DFT results

Within PBEsol, the (100) surface of tetragonal ZnLiKS$_2$ (I-4m2) (3.9 Å thick film) (remark: doubtful) is found to have a separation of the film's two opposite outermost atomic planes of 4.564 Å.
Within PBEsol, the (010) surface of orthorhombic MnNaH$_4$ (Cmmm) (10.2 Å thick film) is found to have a separation of the film's two opposite outermost atomic planes of 9.163 Å and a minimum nearest-neighbour distance of 1.621 Å.
The (001) surface of orthorhombic BaH$_2$ (Pnma) (7.8 Å thick film) was studied in PBEsol, where its separation of the film's two opposite outermost atomic planes equals 5.948 Å and its minimum nearest-neighbour distance equals 2.546 Å.
The (010) surface of monoclinic Li$_4$Cl$_3$Br (C2/m) (7.3 Å thick film) was studied in PBEsol, where its separation of the film's two opposite outermost atomic planes equals 5.996 Å.
The (100) surface of tetragonal NiCaGeH (P4/nmm) (5.9 Å thick film) was studied in PBEsol, where its separation of the film's two opposite outermost atomic planes equals 4.166 Å and its minimum nearest-neighbour distance equals 2.220 Å.
The (110) surface of cubic LuH$_2$ (3.5 Å thick film) was studied in PBE, where its separation of the film's two opposite outermost atomic planes equals 2.039 Å and its minimum nearest-neighbour distance equals 2.095 Å.
Within PBEsol, the (001) surface of tetragonal Au (I4/mmm) (8.6 Å thick film) is found to have a separation of the film's two opposite outermost atomic planes of 7.043 Å.
The (100) surface of orthorhombic HInO$_2$ (Pmn2$_1$) (5.0 Å thick film) was studied in r2SCAN, where its separation of the film's two opposite outermost atomic planes equals 3.586 Å and its minimum nearest-neighbour distance equals 1.013 Å.
The (11-20) surface of hexagonal TiMoC$_2$ (P-6m2) (5.4 Å thick film) was studied in PBEsol (remark: doubtful: the cells may differ in a second way, such as a distortion that only some of them made, so their differences needn't come from the stated change), where its separation of the film's two opposite outermost atomic planes equals 4.153 Å.
Within PBEsol, the (110) surface of Fe2Ni (Cmme) (3.5 Å film) (remark: doubtful: the cell's symmetry or starting geometry may have kept it from a lower structure) is found to have a separation of the film's two opposite outermost atomic planes of 2.249 Å.
The (100) surface of tetragonal CuH$_2$ (P4$_2$/mnm) (8.3 Å thick film) was studied in LDA, where its separation of the film's two opposite outermost atomic planes equals 8.122 Å and its minimum nearest-neighbour distance equals 1.623 Å.
The (001) surface of tetragonal NbH (I4/mmm) (7.9 Å thick film) was studied in PBEsol, where its separation of the film's two opposite outermost atomic planes equals 6.102 Å and its minimum nearest-neighbour distance equals 1.869 Å.
Within PBEsol, the (100) surface of K2PtH4 (I4/mmm) (8.5 Å film) is found to have a separation of the film's two opposite outermost atomic planes of 7.881 Å and a minimum nearest-neighbour distance of 1.637 Å.
The (10-10) surface of Li3N (P6/mmm) (18.8 Å film) was studied in PBEsol (remark: doubtful: the cell may not be fully relaxed), where its separation of the film's two opposite outermost atomic planes equals 17.78 Å.
Within PBEsol, the (111) surface of cubic OsMg$_2$H$_6$ (Fm-3m) (3.8 Å thick film) is found to have a separation of the film's two opposite outermost atomic planes of 2.239 Å and a minimum nearest-neighbour distance of 1.705 Å.
Within r2SCAN, the (001) surface of orthorhombic Cs$_3$HF$_2$ (Immm) (6.4 Å thick film) is found to have a separation of the film's two opposite outermost atomic planes of 4.282 Å and a minimum nearest-neighbour distance of 2.936 Å.
The (100) surface of orthorhombic CaSrH$_4$ (Pmn2$_1$) (5.6 Å thick film) was studied in PBE, where its separation of the film's two opposite outermost atomic planes equals 4.898 Å and its minimum nearest-neighbour distance equals 2.123 Å.
The (11-20) surface of trigonal Li$_2$RbH$_3$ (P-3m1) (10.0 Å thick film) was studied in PBE (remark: doubtful: the cells may differ in a second way, such as a distortion that only some of them made, so their differences needn't come from the stated change), where its separation of the film's two opposite outermost atomic planes equals 13.14 Å and its minimum nearest-neighbour distance equals 1.766 Å.
The (001) surface of rock-salt LiCl (5.1 Å thick film) was studied in PBEsol, where its separation of the film's two opposite outermost atomic planes equals 2.687 Å.
The (110) surface of CsCl-type CsH (Pm-3m) (5.4 Å film) was studied in PBE, where its separation of the film's two opposite outermost atomic planes equals 2.695 Å and its minimum nearest-neighbour distance equals 3.118 Å.
The (11-20) surface of Li2ClBr (P3m1) (4.0 Å film) was studied in PBEsol, where its separation of the film's two opposite outermost atomic planes equals 2.401 Å.
The (0001) surface of beta-Ge$_3$N$_4$ (7.7 Å thick film) was studied in PBEsol, where its separation of the film's two opposite outermost atomic planes equals 6.851 Å.
The (010) surface of orthorhombic HFeSe$_2$ (Pnnm) (8.9 Å thick film) was studied in PBE, where its separation of the film's two opposite outermost atomic planes equals 8.601 Å and its minimum nearest-neighbour distance equals 1.528 Å.
The (111) surface of cubic CoSr$_2$H$_6$ (Fm-3m) (17.2 Å thick film) was studied in PBE, where its separation of the film's two opposite outermost atomic planes equals 14.90 Å and its minimum nearest-neighbour distance equals 1.606 Å.